1. amorphous Zn2SiO4, reaction Zn-O + HF → Zn-F + H-O of one molecule with one Zn-O bond, at one 1.95 Å bond picked as typical, with the attacked Zn bonded to 4 O, and the leaving O to 1 Si and 2 Zn at angles of 109° and 135° to the bond, with the molecule beside it, before it reacts: r2SCAN+rVV10 (remark: a learned potential made the glass) Bader charge of the attacked Zn 1.37 e, Bader charge of the leaving O -1.47 e, Bader charge of the molecule's F -0.80 e, Bader charge of the transferred H 0.71 e